Simulation summary

crystal; space group; functional; remark; enthalpy of mixing ΔH_mix from the P21/c end members Sn3O4 and Pb3O4 [meV/atom]
O8Pb5Sn; P-1; r²SCAN; doubtful: it includes the strain energy of another functional's geometry; -106.9